First-principles data

* aqueous-phase peracetic acid oxidation of the Si-Sn bond in a SiF3-SnH3 cluster representing SiGeSn, 3 further explicit waters, etchant at 1 mol/L, multistep oxidation: B3LYP-D4/C-PCM (remark: this method missed its lab check) Gibbs free energy increase at 25 °C between the two points that define the ωB97M-V barrier 24.0 kJ/mol
* hydrolytic cleavage of Si(OSiH3)2(CH3)-OSiH3 (model cluster for low-k SiOCH) at its Si–O bond with the aid of H3PO4 in aqueous medium, 3 further explicit waters, etchant at 1 mol/L, associative path: B3LYP-D4/C-PCM (remark: this method missed its lab check) Gibbs free energy increase at 25 °C between the two points that define the ωB97M-V barrier 102.2 kJ/mol
* aqueous reaction of water with the SiO2 model cluster Si(OSiH3)2(OH)-OSiH3 that breaks the Si–O bond, 3 further explicit waters, in pure water, associative path: B3LYP-D4/C-PCM (remark: this method missed its lab check) Gibbs free energy increase at 25 °C between the two points that define the ωB97M-V barrier 90.4 kJ/mol
* water-induced rupture of the Ge–Ge bond in the model germanium cluster GeH2(GeH3)-GeH3 with the aid of HF in aqueous medium, 3 further explicit waters, etchant at 1 mol/L, direct path with no adduct: B3LYP-D4/C-PCM (remark: this method missed its lab check; ωB97M-V's barriers for Ge and SiGe are far above those from measured etch rates) Gibbs free energy increase at 25 °C between the two points that define the ωB97M-V barrier 175.8 kJ/mol
* solution-phase Ge–H scission by HF (germanium model cluster GeH(GeH3)2–H, water as solvent), 4 further explicit waters, etchant at 1 mol/L, direct path with no adduct: B3LYP-D4/C-PCM (remark: this method missed its lab check; ωB97M-V's barriers for Ge and SiGe are far above those from measured etch rates) Gibbs free energy increase at 25 °C between the two points that define the ωB97M-V barrier 143.2 kJ/mol
* Si nitride Si-N scission by H2SO4 (Si(OH)3-N(SiH3)2 cluster, aqueous phase), 3 further explicit waters, etchant at 1 mol/L, its parts already together, associative path: B3LYP-D4/C-PCM (remark: this method missed its lab check; ωB97M-V's Si-N barriers are far below those from measured etch rates) Gibbs free energy increase at 25 °C between the two points that define the ωB97M-V barrier 44.9 kJ/mol
* reaction of the SiO2 model cluster Si(OSiH3)(OH)2-OSiH3 with two molecules of HF in water that breaks the Si–O bond, 3 further explicit waters, etchant at 1 mol/L, its parts already together, associative path: B3LYP-D4/C-PCM (remark: this method missed its lab check) Gibbs free energy increase at 25 °C between the two points that define the ωB97M-V barrier 67.3 kJ/mol
* wet-etch reaction in which HF in water breaks the Si-Si bond of silicon modeled as a Si(OH)3-SiH3 cluster, no further explicit waters, etchant at 1 mol/L, direct path with no adduct: B3LYP-D4/C-PCM (remark: this method missed its lab check) Gibbs free energy increase at 25 °C between the two points that define the ωB97M-V barrier 168.9 kJ/mol
* Si-H cleavage by OH⁻(aq) in SiH(SiH3)2-H (cluster model for Si), 6 further explicit waters, etchant at 1 mol/L, associative path: B3LYP-D4/C-PCM (remark: this method missed its lab check) Gibbs free energy increase at 25 °C between the two points that define the ωB97M-V barrier 81.5 kJ/mol
* SiH-Si + OH⁻ reaction in water (Si–Si cleavage, (111)-like corner of the H-capped Si10 cage), 3 further explicit waters, etchant at 1 mol/L, direct path with no adduct: B3LYP-D4/C-PCM (remark: this method missed its lab check) Gibbs free energy increase at 25 °C between the two points that define the ωB97M-V barrier 82.5 kJ/mol
* the aqueous cleavage of the Si-N bond of Si(CH3)2(NH2)-NHSiH3 (a cluster model of SiCN) by F⁻, 3 further explicit waters, etchant at 1 mol/L, associative path: B3LYP-D4/C-PCM (remark: this method missed its lab check; ωB97M-V's Si-N barriers are far below those from measured etch rates) Gibbs free energy increase at 25 °C between the two points that define the ωB97M-V barrier 110.4 kJ/mol
* the aqueous cleavage of the B-O bond of B(OH)2-OSi(OH)3 (a cluster model of borosilicate glass) by acetic acid, 3 further explicit waters, etchant at 1 mol/L, associative path: B3LYP-D4/C-PCM (remark: this method missed its lab check) Gibbs free energy increase at 25 °C between the two points that define the ωB97M-V barrier 57.8 kJ/mol
* aqueous-phase scission of the scandium–oxygen bond in ScF2(H2O)-OSc(OH)2(H2O) (a molecular model for Sc2O3) by the OH⁻ ion, 3 further explicit waters, etchant at 1 mol/L, hydrolysis: B3LYP-D4/C-PCM (remark: this method missed its lab check; the metal has fewer neighbors than in many solids, so may react far more easily than its film; the metal may hold too few waters; ωB97M-V's barriers on metals are below measured ones; forms with a further bridge, which can be much lower, were left out) Gibbs free energy increase at 25 °C between the two points that define the ωB97M-V barrier 48.3 kJ/mol
* wet-etch step in which H3PO4 in water breaks the Si-O bond of the SiO2 cluster model Si(OH)2F-OSi(OH)3, 3 further explicit waters, etchant at 1 mol/L, associative path: B3LYP-D4/C-PCM (remark: this method missed its lab check) Gibbs free energy increase at 25 °C between the two points that define the ωB97M-V barrier 43.7 kJ/mol
* aqueous cleavage of the Ge-Si bond of Ge(OSiH3)2(SiH3)-SiH3 (a cluster model of SiGe under its native oxide) by HF, 3 further explicit waters, etchant at 1 mol/L, associative path: B3LYP-D4/C-PCM (remark: this method missed its lab check; ωB97M-V's barriers for Ge and SiGe are far above those from measured etch rates) Gibbs free energy increase at 25 °C between the two points that define the ωB97M-V barrier 171.9 kJ/mol
* the aqueous cleavage of the Ge-Ge bond of GeH2(GeH3)-GeH3 (a cluster model of germanium) by water (helped by NH3), 3 further explicit waters, etchant at 1 mol/L, direct path with no adduct: B3LYP-D4/C-PCM (remark: this method missed its lab check; ωB97M-V's barriers for Ge and SiGe are far above those from measured etch rates) Gibbs free energy increase at 25 °C between the two points that define the ωB97M-V barrier 137.5 kJ/mol